Simulation summary

Y4P2Se (R-3m)
functional: r²SCAN+rVV10
remark: metallic, and in good metals electrons carry most of the heat
bulk over shear modulus: 1.73
longitudinal sound speed: 5.22 km/s
transverse sound speed: 2.98 km/s
mean sound speed: 3.31 km/s
Debye temperature: 337 K
minimum lattice thermal conductivity: 0.72 W/(m K)